DFT-r2SCAN predicts that Pd2Cu3Zn4In in Cmmm, orthorhombic has a net magnetic moment of 0.00 μB per atom. DFT-PBEsol gives Co3Cu2Be2Al2 in I4mm, tetragonal a resistivity at 300 K of a square wire 8 nm wide of 16.8 μΩ cm and a product of density and phonon-limited resistivity at 300 K of 45.4 μΩ cm g/cm³. DFT-r2SCAN predicts that BaCd2P2 in P-3m1, trigonal has an electronic permittivity by r2SCAN of 10.13. r2SCAN+U gives SrNdCrO4 in I4mm, tetragonal (remark: 4f moments left out) a net magnetic moment of 0.00 μB per atom. r2SCAN+rVV10 predicts that Tl2Cu2HfTe4 in P42/mcm, tetragonal has a net magnetic moment of 0.00 μB per atom. DFT-r2SCAN gives LiYSe2 in R3m, rhombohedral an electronic permittivity by r2SCAN of 5.47. DFT-r2SCAN gives LuMoC2 in P63/mmc a density of 10.35 g/cm³, a cohesive energy of 6.67 eV/atom and a states at Fermi level of 0.51 per eV per atom. DFT-r2SCAN predicts that HfZrAs in I4/mmm, tetragonal has a formation energy of -0.92 eV per atom. an independent-particle absorption spectrum (r2SCAN+rVV10, shifted to HSE06's gap) gives K3InP2 in Ibam, orthorhombic (remark: by direct transitions alone, 0.16 eV above the indirect gap) a photon energy at which absorption reaches 1 per μm of 1.79 eV. DFT-r2SCAN gives Li5Ba3Zn4 in P3m1 a density of 3.53 g/cm³, an energy above competing phases of 42 meV/atom, a cohesive energy of 1.76 eV/atom and a states at Fermi level of 0.61 per eV per atom. r2SCAN+rVV10 predicts that ordered AcBr2.5Cl0.5 in Amm2, orthorhombic (temperature: 300) has a share of the heat-carrying phonons' scattering that is by four-phonon collisions at 300 K by the Boltzmann equation in r2SCAN of 11 % and a free path beyond which half of the heat is carried at 300 K by the Boltzmann equation in r2SCAN of 12.9 nm. DFT-r2SCAN gives SrPt2Al2 in P4/nmm, tetragonal a mean absorption of a small sphere in water from 700 to 1350 nm of 4.7 μm² per μm³ and a mean absorption of a small sphere in water from 400 to 700 nm of 30.8 μm² per μm³. DFT-PBEsol gives PaRhGa2 in Cmcm, orthorhombic a resistivity at 300 K of 50.7 μΩ cm. r2SCAN+rVV10 predicts that Cs2Pb2ClF5 in Imm2, orthorhombic has a calculated band gap of 3.58 eV. r2SCAN+rVV10 predicts that K5Ti3O6F5 in P21/m, monoclinic has a density of 3.27 g/cm³, an energy above competing phases of 20 meV/atom and a cohesive energy of 5.31 eV/atom. DFT-PBEsol gives ThCo in Cmcm a formation energy of -0.34 eV per atom.